Computed values

formula, space group, case, experimental value, method, remark, bulk modulus [GPa]
Hf4Ti4Si5, Cmmm, -, -, MACE-MPA-0 (machine-learned potential), doubtful: it relaxed to a cell whose proportions differ from the given one's by over 8%, 111
cubic barium metatitanate (BaTiO3), "Pm-3m, cubic", fixed PbTiO3 cell, "unstrained BaTiO3 (cubic perovskite, Pm-3m): bulk modulus 200 GPa", GGA-PBEsol, -, 218
antiperovskite Ca3SbN, -, -, -, GGA-PBEsol, -, 62
tetragonal PdCoGe, "P4/nmm, tetragonal", -, -, PET-OMat-S (machine-learned potential), -, 157
hexagonal Ga2Nb, "P6/mmm, hexagonal", -, -, GGA-PBEsol, -, 145
Ru, Fm-3m, -, "Ru (P63/mmc): bulk modulus 320.8 GPa (298 K, isothermal)", GGA-PBE, -, 309
rhombohedral Ga2In3PAs4, "R3m, rhombohedral", -, -, GFN1-xTB (tight binding), -, 60
α-wolfram, -, -, bulk modulus 310 GPa (soft), GGA-PBEsol, -, 323
tetragonal Al2GaScN4, "P4mm, tetragonal", -, -, GGA-PBE, -, 213
BaAgBi, P63/mmc, -, -, WC, -, 42
cubic triiron silicide (Fe3Si), "Pm-3m, cubic", -, -, CHGNet 0.3.0 (machine-learned potential), -, 64
NbMoCo6, P-6m2, -, -, SevenNet-0 (machine-learned potential), -, 235
orthorhombic VCoO4, "Cmmm, orthorhombic", -, -, CHGNet 0.3.0 (machine-learned potential), -, 63
monoclinic Ni2Pt3Cu5, "P2/m, monoclinic", -, -, MACE-MPA-0 (machine-learned potential), -, 166
Ni3Si, Pm-3m, on the lattice of Ni3Ge, -, PET-OMat-S (machine-learned potential), -, 159
Hg4S2SeTe, P3m1, -, -, GGA-PBE, -, 42
monoclinic InYCa2Te5, "P21, monoclinic", -, -, GGA-PBE, -, 31
orthorhombic NiMg3C4, "Immm, orthorhombic", -, -, PET-OMat-S (machine-learned potential), -, 120
trigonal Pb2CGe, "P3m1, trigonal", -, -, LDA, -, 66
cubic Zn2LiAu, "Fm-3m, cubic", -, -, PET-OMAD-S (machine-learned potential), -, 90
hexagonal SiGe, "P63mc, hexagonal", initial structure: P63mc, -, GFN1-xTB (tight binding), -, 77
monoclinic Hg2Cd2STe3, "Pm, monoclinic", -, -, Stillinger-Weber (force field), -, 48
rhombohedral AlInO3, "R32, rhombohedral", -, -, GGA-PBE, -, 187
rhombohedral MoAl6O12, "R-3, rhombohedral", -, -, PET-OMat-S+D3(BJ) (machine-learned potential), -, 224
Mn2CuAl, Pmmm, -, -, MACE-MPA-0 (machine-learned potential), -, 129
SnSi4Ge5, R3m, -, -, MACE-MPA-0 (machine-learned potential), -, 74
ScInAlN3, P3m1, -, -, GGA-PBE, -, 197
Hg2Cd5S6Te, R3m, -, -, PET-OMat-S (machine-learned potential), -, 48
tetragonal TiHfCN, "P4/mmm, tetragonal", -, -, PET-OMAD-S (machine-learned potential), -, 253
rhombohedral In2BiSbTe6, "R3m, rhombohedral", -, -, SevenNet-0+D3(BJ) (machine-learned potential), -, 41
rhombohedral TaHfCSi, "R3m, rhombohedral", -, -, SevenNet-0 (machine-learned potential), -, 174
tetragonal Ga3InSb4, "P-4m2, tetragonal", -, -, GGA-PBEsol, -, 49